Calculated properties

formula  symmetry  method  remark  result
As1 In1 O3  Pnma, #62  r2SCAN  -  electron effective mass in the lightest direction 0.75 m_0; m*_e along the heaviest axis 1.03 m_0; CB to CB+1 separation ΔE at the CBM k-point 1.35 eV; smallest vertical gap to the next band up among states near the conduction band edge 0.80 eV; absolute CBM offset between spin channels 0.00 eV; minimum eigenvalue of the hole effective-mass tensor 1.80 m_0
Cs12 F16 Hf1 Si1 Te2  P4/mmm, #123  r2SCAN+rVV10  -  mass density 4.82 g cm⁻³; E_hull (compound itself excluded from the hull) 17 meV atom⁻¹; cohesion energy 4.26 eV per atom
As1 Ho1 O4  I41/amd, #141  r2SCAN+rVV10  -  E_f -2.7 eV per atom
Hf2Sb  P63/mmc  r2SCAN  the magnetic order is undecided  max. atomic moment 0.07 μB; J_s 0.03 T; abs(P(E_F)) 8 %; energy by which FM order is favored over the best competing order 1 meV per magnetic atom
Se2 Si1  I-42d, #122  G0W0 with the Bethe-Salpeter equation (from r2SCAN)  -  lowest direct exciton energy (G0W0+BSE) 3.96 eV; calculated electron–hole binding energy counted in the optical gap E_opt 0.17 eV
Zr3Rh2In2  I4/mmm  PBEsol  -  E_f -0.5 eV per atom
Sr5N3  C2/m  r2SCAN+rVV10  -  atomic volume 26 Å³ per atom
Ge1 Hg4 S6  Cc, #9  DD-r2SCANH with spin-orbit coupling  -  minimum direct energy gap less the fundamental gap with the dielectric-dependent hybrid DD-r²SCANH 0.00 eV
Be1 Mo1 O4  I-4, #82  DD-r2SCANH with spin-orbit coupling  -  calculated energy gap 7.9 eV
N3 Nb2  P-4m2, #115  PBEsol  -  G 179 GPa; Young's modulus (Y) 455 GPa
Ga15 Ge1 Ir16 Os16 Ti16  I-42m, #121  r2SCAN  -  atomic volume 14 Å³ per atom
C4 Hf1 W1 Zr2  R-3m, #166  r2SCAN  -  bulk modulus 270 GPa